First-principles data

When a slab cut parallel to the (100) plane of SrAg₂GaSi (thickness ≈ 9 Å, indices referred to the ordered cell) is calculated with DFT-PBEsol, the a-axis length is 4.441 angstrom, the length of lattice vector b is 10.31 angstrom, the average nearest-neighbour interatomic distance is 2.615 angstrom and the height difference Δz between the highest and lowest atoms is 6.818 angstrom.